Calculated properties

InGa3SeS3 (R3m) was studied in an independent-particle absorption spectrum (r2SCAN+rVV10, shifted to HSE06's gap), where its birefringence at 589 nm equals 0.167, its refractive index at 589 nm equals 2.76 and its calculated height of the onset of absorption above the band gap equals 0.18 eV.